Simulation summary

| Compound | Case | Functional | Remark | Initial-state O 1s binding-energy shift (relative to its element's mean in the defect-free film) [eV] | Initial-state O 1s binding-energy shift (relative to the same atom without the defect) [eV] |
|---|---|---|---|---|---|
| low-density amorphous InGaZnO4 (5.53 g/cm³) | O atom (neighbours Ga at 1.89 Å (which has 4 O), Zn at 1.95 Å (4 O), In at 2.18 Å (5 O), Zn at 2.21 Å (4 O); 2.48 Å from the defect) at an O vacancy holding one H (charge +1; as H on metal; the missing O was bonded to 1 Ga and 2 Zn; nearest metals Zn at 2.1 Å, Ga at 2.2 Å, Zn at 2.5 Å, Zn at 3.3 Å and Ga at 3.8 Å) | r²SCAN | not checked against measurements; a learned potential made the glass; includes a lasting rearrangement of the glass; without the cell's charged background, about 0.2 eV higher per unit of positive charge; with the core hole its sign may differ | 0.76 | 0.88 |